Computed values

amorphous SiO2, one NH3 molecule
functional: r2SCAN on r2SCAN+rVV10 geometries
remark: not checked against measurements; a learned potential made the glass; in some cells a lower path may be missing
barrier to permeation (highest point of the easiest path through the glass, relative to the free gas, median over 5 cells): 0.38 eV
barrier to diffusion (highest point of the easiest path through the glass, relative to the lowest site, median over 5 cells): 0.80 eV